TiWO4 [Cmmm] ((010) in-plane biaxial strain of +1%) was studied in DFT (PBE), where its longest distance from O to its first shell of neighbours equals 2.031 Å and its strain normal to the (010) plane equals -0.429 %.

Within LAK, La2SnN2S2 [P-6m2] (at 2 GPa) is found to have a calculated band gap of 0.00 eV.

Within DFT (PBEsol), SnSi3O8 [P2/m] is found to have a volume of 8.9 Å³/atom.

Within PET-OMat-S (machine-learned potential), CoPtNi2 [R-3m] is found to have an elastic constant C44 of 78.21 GPa, a Poisson's ratio (Hill average) of 0.300, a longitudinal speed of sound in a polycrystal of 5.225 km/s, a transverse speed of sound in a polycrystal of 2.793 km/s and an elastic Debye temperature of 402.2 K.

RbKH2 [P4/mmm] was studied in DFT (PBEsol) (remark: doubtful), where its mean electron mass equals 0.41 m_e.

Mo2Se3Te [P3m1] (+1.6% biaxial (0001) strain at constant perpendicular cell length) was studied in r2SCAN+rVV10, where its hole mass (harmonic mean over directions) equals 1.022 m_e.

Within DFT (r2SCAN), D03 NiFe3 (under an applied pressure of 9 GPa) is found to have a net moment of 2.26 μB/atom.

Within DFT (PBEsol), WHf4Si5 [R-3m] (under an applied pressure of 3 GPa) (remark: doubtful) is found to have a density of states within about 0.2 eV of the Fermi level of 0.304 states/eV per atom.